Calculated properties

PBE+D3(BJ) predicts that I substituting for Te (I_Te) (4-fold site) in NaAlTe2 (No. 38) (substitution level 1/18) has a density of states N(E) averaged over approximately EF ± 0.4 eV of 0.365 states/eV per atom.
DFT-LDA predicts that In substituting for Cd in MgCdZn2O4 (Pmm2) (under -3% of biaxial strain in the (100) plane ({100} on the underlying tetragonal axes), 1 in 4) has a lattice constant a of 3.387 Å, a lattice constant b of 6.398 Å, a cell length c of 4.461 Å, a mean distance between the dopant and its 4 nearest neighbours of 2.061 Å and a relative change in volume per atom of 0.414 %.
r2SCAN meta-GGA gives the (11-20) surface of InAlAsBi (No. 160) (slab thickness = 11.2 Å) an ionization potential of 4.78 eV.
DFT (PBEsol) predicts that the (11-20) surface of AlB2-type VB2 (P6/mmm) (6.0 Å film) (remark: doubtful: it includes the strain energy of another functional's geometry) has a surface energy of 3.54 J/m2.
DFT-LDA gives the (001) surface of fcc Ti (slab thickness = 8.2 Å) a density of states N(E) averaged over approximately EF ± 0.2 eV of 2.084 states/eV per atom.
PBE+D3(BJ) gives TiS2 (No. 194) (remark: doubtful) a density of states N(E) averaged over approximately EF ± 0.2 eV of 0.290 states/eV per atom.
DFT (PBEsol) gives ZrTi3Si8 (Cm) a density of states N(E) averaged over approximately EF ± 0.4 eV of 0.282 states/eV per atom.
DFT (PBE) gives Ge2N2O (Cc) (remark: doubtful: it includes the strain energy of another functional's geometry) a formation energy of -0.41 eV per atom.
PBE+D3(BJ) gives neutral As on the Ga site (As_Ga) (site 3 of 3) in Ga3AlAs2Sb2 (No. 25) (pure-element reservoirs, 32-atom supercell) (remark: doubtful: it includes the strain energy of another functional's geometry) an energy of formation of 1.47 eV.
SevenNet-l3i5 (machine-learned potential) gives MgZnO2 (P3m1) a G_Hill of 42.75 GPa, an E_VRH of 114.6 GPa, an elastic tensor component C11 of 185.6 GPa, an elastic tensor component C12 of 101.1 GPa, an elastic tensor component C13 of 86.79 GPa and an elastic tensor component C33 of 164.5 GPa.
DFT (PBEsol) gives the (100) surface of CoNi2 (No. 12) (slab thickness = 18.0 Å) a workfunction of 5.21 eV.
PBE+D4 gives SrAl2Si2 (P-3m1) a density of states N(E) averaged over approximately EF ± 0.2 eV of 0.136 states/eV per atom.